Computed values

With DFT-HSE06, we obtain for Ga2NSc6 (1 1 1) (space group #225) (20.1 Å film) (remark: doubtful: it includes the strain energy of another functional's geometry) a specific surface energy of 1.27 J m-2.